[PBEsol ΔSCF on r²SCAN geometries] gallium nitride, calcium–germanium defect pair (Ca_Ga–Ge_Ga), charge 0, atom: N with 1 Ge at 1.83 Å, 2 Ga at 1.93 Å and 1 Ca at 2.25 Å, 1.8 Å from the defect (remark: such values missed their lab check): N 1s core-level binding energy shift from the defect-free crystal = -0.25 eV